4H-silicon carbide in P63mc, hexagonal, scandium at the silicon position neighboring boron at the carbon position, charge-state-specific ground-state geometry
functional: DD-r2SCAN
remark: not checked against measurements
ε(0/−) − E_v: 1.37 eV
pressure coefficient of the (0/-1) transition level relative to the valence band maximum: 12 meV/GPa
d[E_C − ε(0/-1)]/dP: -9 meV/GPa

one adsorbed Fe atom on an Ta(100) substrate
functional: DFT-PBEsol
remark: the same calculation in r2SCAN+rVV10 missed its lab check on metal adatoms; functionals disagree on its spin
E_b of the adatom relative to the free atom (negative = bound): -5.843 eV

Mo (molybdenum) in Im-3m, cubic, free-standing (111) nanofilm (thickness 1.18 nm), slab of 13 atomic layers, ordered N adlayer (5.8 atoms/nm²) on the top surface, 300 K, transport along [10-1]
functional: DFT (r2SCAN)
remark: not checked against measurements
width-normalized ballistic conductance at ΔE_F = -0.2 eV: 8.22 G₀/nm
width-normalized ballistic conductance at ΔE_F = -0.1 eV: 7.51 G₀/nm
width-normalized ballistic conductance at ΔE_F = +0.1 eV: 5.25 G₀/nm
width-normalized ballistic conductance at ΔE_F = +0.2 eV: 5.05 G₀/nm

HfZrO4 in Pc, F on O's site next to Sc on Hf's site, polar orthorhombic phase, Hf and Zr in alternate (001) planes, charge -1, spin 1/2, on the O site with 2 Hf and 1 Zr at a mean 2.11 Å, about C1 symmetry, nucleus: Zr with 7 O at 2.02 to 2.30 Å, 3.52 Å from the atom with the most spin
functional: PBEsol on HSE06 geometries
remark: not checked against measurements
quadrupole interaction constant eQV_zz/h for zirconium-91: 23.0 MHz

rutile germanium dioxide, copper interstitial, most stable configuration on the diffusion path
functional: DFT-PBEsol
remark: a rival form or path lies close; not checked against measurements
minimum principal component of the elastic dipole tensor, charge state +1, Fermi level at the valence band maximum (positive for expansion): 13.8 eV
elastic dipole P_mid (intermediate eigenvalue, positive for outward expansion of the crystal), charge +1, E_F = VBM: 16.4 eV
maximum principal elastic dipole, charge +1, E_F − E_VBM = 0 (positive for expansion): 23.7 eV

AlAs in F-43m, recoiling As atom, bonded to 4 Al, 144-atom cell at 0 K, kicked about 3° off [110], 33° from pointing at a bonded neighbour, on a line that passes 0.2 Å from the As atom 4.0 Å ahead, one trajectory after a recoil of 32.6 eV
functional: r2SCAN molecular dynamics
recoil atom displacement after 678.64 fs: 1.58 Å
recoil atom displacement after 1013.89 fs: 0.50 Å

BiSbTe3 in P2/m, F on Te's site, an ordered alloy, on the 1e site with 2 Sb + 4 Bi neighbours at a mean 3.23 Å
functional: r2SCAN+rVV10
nearest-neighbour F–Bi distance, charge state +1: 2.43 Å
off-center distance of the F dopant, charge state +1: 1.09 Å
nearest-neighbour F–Sb distance, charge state -1: 2.48 Å
off-center distance of the F dopant, charge state -1: 1.33 Å

inward diffusion of N at the W(100) surface, 1.2 N atoms/nm², from its most stable site on the surface to that up to 2.15 Å deep
functional: r2SCAN+rVV10 + harmonic transition-state theory on rescaled rev-vdW-DF2 geometries and vibrations
remark: the same calculation in rev-vdW-DF2 missed its lab check
log₁₀ k (T = 200 °C, k in s⁻¹): -38.3
log₁₀ k (T = 300 °C, k in s⁻¹): -29.4
log₁₀ k (T = 400 °C, k in s⁻¹): -23.1

HfO2:La (Pca2₁, 12.5% cation-site substitution, 3.12% of O sites vacant for charge balance), (001) film, +2% biaxial strain, one Hf28La4O62 SQS
functional: HSE06 on r2SCAN+rVV10 geometries
remark: not checked against measurements; the polar phase is strongly distorted
calculated band gap (counting any defect levels): 5.39 eV

reaction Hf(cyclo[C(CH2)CHCHCHCH])* → Hf* + cyclo[C(CH2)CHCHCHCH]* on Hf/N-terminated HfN(100)
functional: optB88-vdW//rev-vdW-DF2
remark: this method puts whole depositions too far uphill
reaction energy with each species adsorbed separately: 0.99 eV

Cu (copper) in Fm-3m, cubic, ordered alloy with lithium at a site fraction x = 1/16 on the copper sublattice, neutral Cu15Li cell of space group Im-3m, uniaxial tension along [110], other stress components relaxed
functional: RPBE
true stress in tension at 10% strain: 3.64 GPa

monoclinic hafnium oxide, tungsten at the hafnium position neighboring strontium at the hafnium position, charge +1, spin 1/2, about C1 symmetry, nucleus: Hf with 7 O at 2.02 to 2.24 Å, 3.08 Å from the atom with the most spin
functional: PBEsol on HSE06 geometries
remark: this charge is never the stable one; the isotropic part lacks core polarization
A_iso(¹⁷⁷Hf): -7.36 MHz
axial part (A∥ − A_iso)/2 of the ¹⁷⁷Hf hyperfine tensor: -0.32 MHz

amorphous indium zinc oxide with an atomic In:Zn ratio of 1:2, Zn atom (bonded to 4 O; 3.80 Å from the defect) (the lower in coupling of 2 such) at an O vacancy holding one H (charge +1; as H on metal; the missing O was bonded to 2 In and 2 Zn; nearest metals Zn at 1.9 Å, In at 2.0 Å, Zn at 2.3 Å, In at 2.4 Å and Zn at 3.3 Å)
functional: DFT (r2SCAN)
remark: such values missed their lab check; a learned potential made the glass
⁶⁷Zn quadrupolar coupling constant C_Q: 25.2 MHz
electric-field-gradient (EFG) asymmetry η: 0.41

amorphous In-Ga-Zn-O (In:Ga:Zn = 1:1:2), Ga atom (with a share of the trapped electrons; neighbours O at 1.86, 1.89 and 1.94 Å; nearest metal Ga at 2.48 Å; 1.39 Å from the defect) at an O vacancy with one H 2.1 Å away (charge -1; as H on metal; the missing O was bonded to 2 Ga and 1 Zn; the metals nearest to the vacant site are Ga at 1.4 Å, Ga at 1.4 Å, Zn at 2.1 Å, In at 3.1 Å and Zn at 3.1 Å)
functional: r2SCAN ΔSCF
remark: not checked against measurements; a learned potential made the glass; metals trap two of the electrons, and in HSE06 such forms are almost never as stable as charge +1; without the cell's charged background, about 0.2 eV higher per unit of positive charge
E_B(Ga 2p) − ⟨E_B(Ga 2p, defect-free film)⟩: -0.62 eV

surface reaction O2(a) → 2 O(a) on iridium (111) precovered with 1.9 hfac per square nanometre, 1.61 nm² cell, hfac: hexafluoroacetylacetonate
functional: rev-vdW-DF2
remark: not checked against measurements
reaction energy with each species adsorbed separately: -2.31 eV

amorphous In-Ga-Zn-O (In:Ga:Zn = 1:2:1), H atom (neighbours Ga at 1.54 Å (which has 3 O); nearest O at 2.57 and 2.80 Å) at an O vacancy holding one H (charge +1; as H on metal; the missing O was bonded to 1 In and 2 Ga; nearest metals Ga at 1.7 Å, In at 2.7 Å, Ga at 2.9 Å, Ga at 3.0 Å and Zn at 3.1 Å)
functional: DFT (r2SCAN)
remark: such values missed their lab check, which had only other elements; a learned potential made the glass
C_Q(²H): 0.083 MHz
electric-field-gradient (EFG) asymmetry η: 0.03

Al(N(CH3)2)3 adsorbed on Al/Ni-terminated NiAl(110) precovered with 3.0 CH2CHCH2 per nm², 1.64 nm² cell
functional: rev-vdW-DF2
remark: this method missed its lab check on clean surfaces; the layer rearranges into a higher form than its reference, and a lower one may exist
adsorption energy E_ads (negative = bound): -1.78 eV
E_ads − E_ads(clean surface), positive if weaker: 0.78 eV

BaF2(111), reaction Ba(OCH3)2* → Ba vacancy + Ba(OCH3)2(g) at a top Ba atom (originally bonded to 7 F), 1.48 nm² cell
functional: RPBE//r2SCAN+rVV10
remark: not checked against measurements
desorption energy of the volatile etch product: 3.73 eV

an uncharged 180° domain wall in an NbOI2-type monolayer of TiOCl2, started between two chains, two walls per 4 cells
functional: DFT-PBEsol
remark: not checked against measurements; the wall may be at a saddle, and functionals differ widely
wall line energy γ_DW (negative values indicate a preference for stripes): 0.20 meV/Å
wall width from the steepest gradient between rows: 3.4 Å
maximum polar displacement between domain walls normalized to the single-domain value: 1

NbSi2 (niobium disilicide) in P6222, hexagonal, free-standing [2-1-10] nanowire (d = 0.59 nm), 9 atoms/cell, cell formula Nb3Si6
functional: DFT (r2SCAN)
remark: partly reconstructed from the ideal cut; magnetic here, unlike the bulk, perhaps spuriously; functionals differ widely on its moments; another spin state competes
DOS at E_F: 0.408 states/(eV atom)

amorphous gallium zinc oxide with an atomic Ga:Zn ratio of 5:1, Ga atom (neighbours O at 1.83, 1.87, 1.90 and 1.99 Å; nearest metal Ga at 2.92 Å; 2.13 Å from the defect) at an O vacancy (charge +1; the missing O was bonded to 3 Ga; nearest metals Ga at 1.9 Å, Ga at 2.1 Å, Ga at 2.9 Å, Ga at 3.0 Å and Zn at 3.5 Å)
functional: HSE06 on r2SCAN geometries
remark: not checked against measurements; a learned potential made the glass; this method's Ga and In couplings were 30 to 70% too small in two measured radicals; the isotropic part lacks core polarization; this form is never the stable one in HSE06
isotropic component of the ⁶⁹Ga hyperfine coupling tensor: 248 MHz
principal value of A(⁶⁹Ga) with the smallest magnitude: 229 MHz
⁶⁹Ga hyperfine principal value (intermediate in magnitude): 231 MHz
⁶⁹Ga hyperfine tensor eigenvalue of greatest magnitude: 283 MHz

β-Si3N4(0001) (NH2: 6.0/nm², NH: 6.0/nm²), reaction N-H* + SiH3(NsBu2) → N-SiH3* + HNsBu2 (first ligand exchange; NsBu2 = di-sec-butylamido), computational cell spanning 1.50 nm^2
functional: rev-vdW-DF2//r2SCAN+rVV10
remark: not checked against measurements
E(pre-reaction complex) − E(surface) − E(gas-phase reactant): -0.53 eV
E_rxn (non-interacting reactants to non-interacting products): -0.40 eV
E(adsorbed products before desorption) − E(separated reactants): -0.56 eV
desorption energy of the gas-phase product: 0.16 eV

H_i defect in amorphous In-Ga oxide, cation ratio In:Ga = 1:1, mean over 3 sampled sites with 1 In nearby
functional: hybrid DFT (HSE06)
remark: a learned potential made the glass; not checked against measurements; in r2SCAN it would probably ionise first at some sites
E_a,min of a single metal-to-metal H hop, q = -1: 0.83 eV

Pt(111)/wz-Al0.67Sc0.33N(0001)/Pt(111) heterostructure under short-circuit conditions, 8 cation planes thick, ordered alloy with zigzag chains of the rarer cation, fcc Pt strained to fit the film, abrupt single-domain model, with Sc in place of all the outermost cations at its top interface
functional: spin-polarized r2SCAN+rVV10 on geometries relaxed without spin
remark: not checked against measurements
E_up − E_down per unit area: -0.78 J/m²

RhCl(CO)2/RhAl(110) adsorption system (Al/Rh-terminated, 5.9 CH3/nm² preadsorbed), periodic surface cell of 1.01 square nanometres
functional: optB88-vdW//rev-vdW-DF2
remark: the same calculation in rev-vdW-DF2 missed its lab check on clean surfaces; it may split as it lands; an adsorbed state may be short-lived
E_ads − E_ads(clean surface), positive if weaker: 0.62 eV

AlH(CH3)Cl on the Al/Cu-terminated η2-CuAl(001) surface, with a the longest and b the shortest cell axis
functional: rev-vdW-DF2
d_Al–Cl of the adsorbed species: 2.35 Å
d_Al–H of the adsorbed species: 1.77 Å

MgZn7Se8 in F-43m, cubic, lithium interstitial, ordered alloy, under the most favorable growth conditions for the defect, Δμ_Li = -1.29 eV relative to the elemental phase
functional: r2SCAN with HSE06 band edges
remark: a lower state may be missing; not checked against measurements
energy of formation for net charge +1 with the electron chemical potential at the VBM: -1.12 eV
formation energy ΔE_f with the Fermi level at the center of the bandgap: 0.12 eV

B_C–H complex near the interface between SiO2 and the polar faces of 4H-SiC, 1.3 Å deep in 4H-SiC, interface 1, Si-face (0001) 4H-SiC/SiO2
functional: DFT (r2SCAN)
remark: one site in one model; its depth differs with its charge; not checked against measurements
H binding energy, interstitial reference 7.0 Å into the 4H-SiC (positive = bound), p-type limit with E_F at the 4H-SiC VBM: 1.74 eV
H binding energy, interstitial reference 7.0 Å into the 4H-SiC (positive = bound), E_F at the 4H-SiC midgap: 2.16 eV
binding energy of H (positive for bound) referenced to the H interstitial 7.0 Å deep in 4H-SiC, E_F at the conduction-band minimum of 4H-SiC: -0.26 eV

amorphous In-Ga-Zn-O (In:Ga:Zn = 2:1:1), O atom (bonded to 1 In, 1 Ga and 2 Zn; 3.67 Å from the defect) at an O vacancy with one H 3.1 Å away (charge -1; as H on metal; the missing O was bonded to 1 Ga and 2 Zn; the metals nearest to the vacant site are Zn at 1.6 Å, Ga at 1.6 Å, Zn at 2.2 Å, Zn at 2.6 Å and In at 3.3 Å)
functional: DFT (r2SCAN)
remark: such values missed their lab check; a learned potential made the glass; the structure isn't a minimum in HSE06; it may ionize in a larger cell; metals trap two of the electrons, and in HSE06 such forms are almost never as stable as charge +1
¹⁷O QCC (C_Q): -3.51 MHz
electric-field-gradient (EFG) asymmetry η: 0.48

low-cristobalite SiO2(101) (single-silanol coverage: 4.9 nm⁻²), band of the O-H stretch of weakly hydrogen-bonded OH bonded to Hf and Si (mixed with the O-H stretch of hydrogen-bonded OH bonded to Si; one mode per cell) at the reacting site after the step O-HfCl3* + glycol → O-HfCl2(OCH2CH2OH)* + HCl (earlier: HfCl4 binds at O-H and loses Cl as HCl), slab model with a cell area of 1.6 nm²
functional: rev-vdW-DF2
remark: such values missed their lab check in r2SCAN+rVV10; the product may have lower forms
band position (harmonic approximation): 3545 cm⁻¹

reaction AlH(CH3)2Cl* + RuCl(CO)3* → Al(CH3)2Cl* + RuHCl(CO)3* on the Al/Ru-terminated RuAl(110) surface
functional: harmonic transition-state theory on optB88-vdW//rev-vdW-DF2
remark: the same calculation in rev-vdW-DF2 missed its lab check on barriers; the path's real top is probably higher; only an estimate, as no saddle converged
200 °C forward rate constant per site at unit coverages, log10(k/s⁻¹): -2.7
300 °C forward rate constant per site at unit coverages, log10(k/s⁻¹): 0.2
400 °C forward rate constant per site at unit coverages, log10(k/s⁻¹): 2.3
log10 k_b (s⁻¹ per site, unit coverages) at 300 °C: 0.5

In2O3 (amorphous), In atom (bonded to 5 O; 3.09 Å from the defect) at interstitial H (charge -1; as H on metal; nearest metals In at 1.8 Å, In at 2.0 Å, In at 3.1 Å, In at 3.2 Å and In at 3.2 Å)
functional: DFT (r2SCAN)
remark: not checked against measurements; a learned potential made the glass; usually not the lowest form at this charge; without the cell's charged background, about 0.2 eV higher per unit of positive charge; with the core hole its sign may differ
In 1s binding energy shift in the initial-state approximation, relative to the In mean in the pristine film: 0.04 eV
In 1s binding energy shift in the initial-state approximation, relative to the same atom without the defect: 0.10 eV